InGaZnO4 (amorphous, 6.9 surface OH per nm²), surface Zn atom (bonded to 4 O; 2.6 Å below the adsorbate-free surface's top heavy atom) beside the adsorbed product of the step O-H* + O-Mg(C5H5)* → (O)2Mg* + CpH (earlier: MgCp2 binds at O-H and loses Cp as CpH), adsorbed at a surface density of 0.86 × 10¹⁴ per cm²; PBEsol ΔSCF on r2SCAN+rVV10 geometries (remark: its lab check passed, but had no case like this; one small patch, and a learned potential made the glass; the surface is metastable, as it has a lower form; its calibration, in a metal, may not carry over; the product may have lower forms); BE(Zn 2p3/2) relative to E_vac of the surface prior to adsorption (single-line experimental calibration): 1026.24 eV
hydroxylated wz-ZnO(0001) (5.6 μ-OH nm⁻²), surface Zn atom (bonded to 3 O, and to Cl of the adsorbate; 1.3 Å below the adsorbate-free surface's top heavy atom) beside reacted SiCl4 (split into Cl3Si (on O) and Cl (on Zn)), adsorbed at a surface density of 0.92 × 10¹⁴ per cm²; PBEsol ΔSCF on r2SCAN+rVV10 geometries (remark: its lab check passed, but had no case like this; the slab has an unscreened polarization field; the slab's own field lowers the top's lines by roughly 0.2 eV against the substrate's; its calibration, in a metal, may not carry over; other products may be lower); BE(Zn 2p3/2) relative to E_vac of the surface prior to adsorption (single-line experimental calibration): 1024.11 eV